Task: estimate the a learned potential, at 300 K with vibrations, on a structure that the potential relaxed and DFT didn't result for Sr₇PtSn₈O₂₄ (space group P4mm).
Answer: MLIP atomic volume at room temperature with phonon contributions 13.26 A^3/atom

Task: estimate the a learned potential, at 300 K with vibrations, on a structure that the potential relaxed and DFT didn't result for Ti₅N₄ (space group I4/m).
Answer: MLIP atomic volume at room temperature with phonon contributions 10.50 A^3/atom

Task: estimate the a learned potential, at 300 K with vibrations, on a structure that the potential relaxed and DFT didn't result for Ru₁₅IrSi₁₆ (space group Fm3̄m).
Answer: MLIP atomic volume at room temperature with phonon contributions 12.44 A^3/atom